Compound, Symmetry, System, Theory, Result
HgN2Si, "R3m, rhombohedral", -, PET-OMAD-S (machine-learned potential), compression modulus 159 GPa
MoSTe, "R3m, rhombohedral", -1.5% equibiaxial strain in (0001), DFT (LDA), frequency of the lowest Γ-point optical mode (negative values denote imaginary frequencies) 164.5 cm-1